Relaxed structures from a DFT study of interstitial F at the Σ3 (112)[1-10] symmetric tilt grain boundary in L12 Al3Sc

They can include metastable forms and reference structures, such as a clean host or a free molecule. Learned potentials proposed many of the starting structures, and made any amorphous part.

A bicrystal and its third vector (Al180FSc60), relaxed in r2SCAN:
241
Lattice="11.5587 7.0782 -0.0101 -11.5587 7.0782 0.0025 -0.014 -0.0137 25.6517" pbc="T T T"
Sc 0 2.249 0.122
Sc 0 9.329 0.118
Al -7.165 4.618 0.366
Al -4.393 4.614 0.365
Al 4.393 4.616 0.357
Al 7.166 4.614 0.357
Al -1.479 4.704 0.425
Al 1.484 4.701 0.416
Al -1.481 11.78 0.421
Al 1.479 11.781 0.418
Sc -2.956 2.214 0.864
Sc 2.956 2.215 0.859
Al -5.779 9.201 0.872
Al 5.779 9.2 0.863
Sc -2.955 9.293 0.859
Sc 2.956 9.294 0.856
Al -10.172 7.027 1.837
Al -1.386 7.028 1.835
Al 1.39 7.027 1.826
Al 10.169 7.025 1.826
Al -7.183 6.947 1.872
Al -4.375 6.947 1.87
Al 4.375 6.947 1.861
Al 7.184 6.946 1.862
Al -2.898 4.576 2.748
Al 2.9 4.575 2.745
Al -2.899 11.653 2.749
Al 2.898 11.654 2.742
Sc -5.78 4.565 2.782
Sc 0.002 4.617 2.776
Sc 5.78 4.565 2.776
Sc -0.002 11.696 2.78
Al -1.422 2.223 3.415
Al 1.427 2.224 3.41
Al -1.424 9.303 3.414
Al 1.425 9.303 3.411
Al -7.223 9.284 3.472
Al -4.336 9.283 3.472
Al 4.333 9.283 3.468
Al 7.223 9.281 3.465
Sc -8.678 6.97 4.364
Al -5.78 6.968 4.36
Sc -2.882 6.97 4.36
Al 0.002 6.986 4.351
Sc 2.886 6.971 4.357
Al 5.779 6.963 4.355
Sc 8.674 6.969 4.357
Al -0.001 14.061 4.353
Al -7.233 4.611 5.225
Al -4.333 4.612 5.223
Al -1.44 4.622 5.222
Al 1.451 4.622 5.218
Al 4.336 4.615 5.228
Al 7.225 4.613 5.229
Al -1.446 11.701 5.226
Al 1.442 11.702 5.221
Al -2.881 2.25 5.994
Sc 0.003 2.257 5.973
Al 2.88 2.258 5.984
Sc -5.782 9.321 6.003
Al -2.884 9.335 5.989
Sc -0.001 9.336 5.984
Al 2.884 9.333 5.989
Sc 5.779 9.314 5.988
Al -10.122 6.968 6.88
Al -7.241 6.963 6.858
Al -4.325 6.965 6.853
Al -1.438 6.97 6.869
Al 1.446 6.969 6.865
Al 4.333 6.959 6.864
Al 7.229 6.953 6.862
Al 10.118 6.966 6.871
Al -5.788 4.612 7.697
Sc -2.883 4.608 7.736
Al 0.011 4.615 7.733
Al -0.002 11.696 7.749
Sc 2.897 4.611 7.758
Al 5.78 4.6 7.758
Sc -2.892 11.686 7.765
Sc 2.886 11.689 7.752
Al -1.42 2.24 8.486
Al 1.434 2.244 8.487
Al -7.239 9.303 8.474
Al -4.327 9.304 8.473
Al -1.437 9.322 8.49
Al 1.439 9.327 8.487
Al 4.342 9.316 8.485
Al 7.235 9.294 8.461
Sc -5.799 6.974 9.32
Al -2.9 6.95 9.384
Al 8.658 6.948 9.392
Al -8.666 6.952 9.396
Sc 0.023 6.987 9.386
Al 2.909 6.959 9.388
Sc 5.783 6.963 9.354
Sc -0.003 14.052 9.418
Al -4.419 4.595 10.18
Al -1.412 4.663 10.281
Al -7.197 4.653 10.428
Al 1.501 4.683 10.358
Al -1.49 11.756 10.377
Al 1.49 11.764 10.37
Al 4.357 4.662 10.465
Al 7.2 4.658 10.47
Sc -2.871 2.26 10.87
Sc 2.886 2.262 10.87
Sc -2.892 9.333 10.871
Al -5.796 9.365 10.894
Sc 2.889 9.352 10.874
Al 5.799 9.354 10.926
Al 0.006 2.327 10.967
Al 0.001 9.418 10.963
F -4.027 5.249 11.93
Al -7.193 6.932 11.948
Al 7.21 6.946 11.933
Al -9.991 7.013 11.946
Al 1.559 7.015 11.925
Al 4.357 6.966 11.935
Al 9.992 7.008 11.93
Al -4.389 7.123 11.921
Al -1.462 7.066 11.907
Sc -0.03 4.802 12.904
Sc -0.006 11.892 12.937
Al -1.491 9.45 13.249
Al 1.471 9.431 13.249
Al 7.181 9.416 13.229
Al -7.177 9.488 13.196
Al 4.387 9.546 13.194
Al -4.407 9.556 13.192
Al -1.5 2.356 13.264
Al 1.472 2.359 13.251
Sc 2.944 4.841 13.693
Al 5.765 4.935 13.706
Sc -2.963 11.92 13.706
Sc 2.922 11.92 13.724
Sc -2.987 4.804 13.815
Al -5.877 4.902 14.014
Al -1.425 7.096 14.649
Al -10.199 7.111 14.671
Al 1.357 7.099 14.652
Al 10.142 7.109 14.671
Al -7.237 7.194 14.725
Al -4.416 7.193 14.694
Al 4.352 7.191 14.7
Al 7.164 7.16 14.718
Sc -0.024 2.441 15.621
Al -2.912 2.452 15.626
Al 2.874 2.483 15.594
Sc -0.025 9.51 15.614
Al 2.871 9.548 15.591
Sc -5.805 9.575 15.621
Al -2.923 9.552 15.586
Sc 5.759 9.555 15.644
Al -1.44 4.827 16.293
Al 1.407 4.83 16.256
Al 4.311 4.849 16.315
Al 7.209 4.839 16.327
Al -1.451 11.902 16.265
Al 1.394 11.908 16.264
Al -7.285 4.834 16.388
Al -4.348 4.83 16.395
Al -0.029 0.069 17.201
Al -0.025 7.147 17.198
Sc -8.713 7.168 17.222
Al -5.81 7.161 17.199
Sc -2.909 7.159 17.201
Sc 2.86 7.16 17.199
Al 5.754 7.165 17.21
Sc 8.651 7.152 17.215
Al -1.468 2.426 18.088
Al 1.417 2.432 18.072
Al -7.252 9.519 18.078
Al -4.36 9.514 18.075
Al -1.47 9.504 18.067
Al 1.418 9.506 18.067
Al 4.304 9.516 18.085
Al 7.202 9.514 18.092
Sc -0.022 4.794 18.828
Al 2.858 4.798 18.833
Sc 5.754 4.813 18.848
Al -2.908 11.872 18.842
Sc -0.028 11.87 18.826
Sc -5.809 4.814 18.884
Al -2.906 4.8 18.865
Al 2.849 11.879 18.855
Al -10.15 7.167 19.726
Al -7.259 7.18 19.717
Al -4.355 7.179 19.712
Al -1.465 7.164 19.717
Al 1.415 7.164 19.713
Al 4.3 7.174 19.711
Al 7.206 7.174 19.716
Al 10.093 7.164 19.723
Sc -2.919 2.442 20.632
Al -0.027 2.435 20.6
Sc 2.865 2.445 20.612
Al -5.805 9.537 20.602
Sc -2.919 9.521 20.612
Al -0.027 9.511 20.591
Sc 2.864 9.522 20.615
Al 5.752 9.536 20.61
Al -7.257 4.832 21.339
Al -4.355 4.832 21.337
Al -1.458 4.808 21.338
Al 1.408 4.809 21.325
Al 4.303 4.832 21.319
Al 7.203 4.829 21.321
Al -1.461 11.884 21.331
Al 1.403 11.885 21.331
Al -8.683 7.175 22.237
Sc -5.806 7.181 22.189
Al -2.928 7.174 22.234
Al 2.877 7.175 22.235
Sc 5.753 7.179 22.189
Al 8.63 7.172 22.236
Sc -0.028 0.071 22.256
Sc -0.025 7.149 22.251
Al -1.521 2.356 23.233
Al 1.467 2.358 23.221
Al -1.521 9.435 23.219
Al 1.466 9.435 23.22
Al -7.227 9.467 23.334
Al -4.386 9.468 23.331
Al 4.33 9.468 23.334
Al 7.173 9.468 23.338
Sc -2.908 4.775 23.71
Sc 2.858 4.775 23.698
Al 5.752 4.805 23.741
Sc -2.91 11.851 23.703
Sc 2.854 11.853 23.702
Al -0.025 4.708 23.795
Al -5.807 4.81 23.753
Al -0.028 11.783 23.797
Al -10.025 7.1 24.763
Al -7.236 7.145 24.764
Al -4.375 7.145 24.762
Al -1.585 7.099 24.76
Al 1.53 7.098 24.759
Al 4.321 7.143 24.76
Al 7.181 7.141 24.762
Al 9.971 7.098 24.76
